formula; space group; system; theory; remark; result; lab value
hafnia (HfO2); Pbca, #61; -; optB88-vdW; -; computed band gap 4.0 eV; HfO2 (amorphous): band gap 5.7 eV (electron energy loss spectroscopy)
Ti2HfCN2; P3m1, #156; -; DFT (r2SCAN); -; "lattice constant a 3.104 Å; lattice constant c 7.539 Å"; -
HfZrSe3Te; P3m1; S substituting for Te, 1 in 4; rev-vdW-DF2; -; substitution energy -1.3 eV; -
Ge3Sb2Se3Te3; Cm, #8; neutral antimony vacancy defect (6-fold site), 33-atom cell; DFT (r2SCAN); -; "mean outward shift of the defect site's first shell of neighbours 0.057 Å; largest shift of a host atom 0.430 Å"; -
Pb6S3SeTe2(110); P2/m, #10; 7.6 Å film; PBE0@PBE; -; computed band gap 1.9 eV; -
α-cristobalite SiO2; P41212; -; HSE06@PBE; -; "computed widest gap near the Fermi level 7.330 eV; computed gap between filled and empty levels 7.330 eV"; SiO2 (amorphous, fused silica): band gap 9.0 eV (298 K)
Ti3Al5; Pmmm, #47; lead atom occupying an aluminum lattice site (site 1 of 4), 1 in 20; DFT (PBE); -; density of states within about 0.4 eV of the Fermi level 0.583 states/eV per atom; -
rock salt nickel(II) oxide(110); -; 4.4 Å film; DFT (PBEsol); not the ground state; "mean distance to the nearest neighbour 1.953 Å; distance between the film's outermost nuclei 2.719 Å; shortest distance between two atoms 1.915 Å"; -
fluorite-type nickel disilicide(111); -; 9.4 Å film; SevenNet-0 (machine-learned potential); -; surface energy 0.8 J/m²; -
carbon (C); R-3m, #166; atomically thin sheet, 1 layer; rev-vdW-DF2; -; cleavage energy 0.3 J/m²; -
α-lead(IV) oxide; Pbcn, #60; neutral native oxygen interstitial, 24-atom cell, Pb-rich; DFT (r2SCAN); -; defect formation energy 3.5 eV; -
PbSnTe2; P4/mmm, #123; -; RPBE; doubtful: it includes the strain energy of another functional's geometry; energy of formation -0.3 eV per atom; -
lanthanum yttrium oxide (LaYO3); C2/m, #12; -; DFT (PBEsol); -; computed band gap 3.9 eV; -
CuFeHf2O6; R3, #146; neutral hafnium antisite on the copper site, 40-atom cell; DFT (PBE); -; "net spin moment of the cell 17 μB; largest spin moment on one atom 3.529 μB"; -
Rb4MoSe3S; R3m, #160; -; HSE06@PBE; -; net moment 0.2 μB per atom; -
HfZrSi2O8; I-4m2, #119; antimony atom occupying a silicon lattice site (site 1 of 2), 1 in 6; DFT (PBEsol); -; "net spin moment of the cell 1 μB; largest spin moment on one atom 0.231 μB"; -
CdMnSSe; R3m; -; DFT (PBEsol); not the ground state; energy of formation -0.4 eV per atom; -
C2As2Te; P-3m1, #164; selenium atom occupying a tellurium lattice site, 1 in 7; r2SCAN+D3(BJ); -; density of states within about 0.4 eV of the Fermi level 0.234 states/eV per atom; -
hafnium digermanide (HfGe2); Cmcm, #63; (001) slab, 9.3 Å film; DFT (r2SCAN); -; work function 4.3 eV; -
Ru7Ir3; P3m1, #156; manganese atom occupying a ruthenium lattice site (site 6 of 7), 14.3% Mn; DFT (PBEsol); -; "lattice constant a 2.687 Å; lattice constant c 21.25 Å; mean distance from the doped site to its 12 nearest neighbours 2.599 Å; change in volume per atom -1.893 %"; -
GeSb2Se2Te2; R3m, #160; -; rev-vdW-DF2; -; volume 28 Å³ per atom; -
SnSi3(100); Pmn21, #31; 4.0 Å film, hydrogen-capped; DFT (PBEsol); -; surface energy relative to the bulk and H2 molecules 0.210 J/m²; -
Cd2SSe(11-20); R3m, #160; 8.4 Å film; DFT (PBE); doubtful: it includes the strain energy of another functional's geometry; surface energy 0.3 J/m²; -
HfZrS4; P2/m, #10; -; PBE+D3(BJ); -; "lattice constant a 5.731 Å; lattice constant b 3.620 Å; lattice constant c 6.265 Å; density 5.085 g/cm³; mean distance to the nearest neighbour 2.543 Å; β of the conventional cell 90.03 °"; -
InGaS3; R3c, #161; -; DFT-LDA; -; mean electron mass 0.07 electron masses; -
titanium(III) oxychloride (TiOCl); Pmmn, #59; -; rev-vdW-DF2; -; density of states within about 0.2 eV of the Fermi level 0.526 states/eV per atom; -
TiNbO4; I-4m2; -; DFT (r2SCAN); -; volume 12 Å³ per atom; -
hcp iron; -; -; DFT (PBE); doubtful; density of states within about 0.4 eV of the Fermi level 1.285 states/eV per atom; -
HfPdBi; I4mm; (110) surface, 11.9 Å film; DFT (PBE); -; "mean distance to the nearest neighbour 2.822 Å; distance between the film's outermost nuclei 9.889 Å; shortest distance between two atoms 2.609 Å"; -
LiCoSc2; Fm-3m, #225; neutral lithium antisite on the scandium site, 32-atom cell, from the pure elements; DFT (r2SCAN); -; defect formation energy 1.3 eV; -
H2Cd2O2BrCl(11-20); P3m1, #156; 5.5 Å film; hybrid DFT (HSE06); -; computed band gap 4.2 eV; -
HfZrO4; Pc; -; r2SCAN+D3(BJ)-ATM; -; energy of mixing from ZrO2 and HfO2 in the Pca21 structure 0.025 meV/atom; -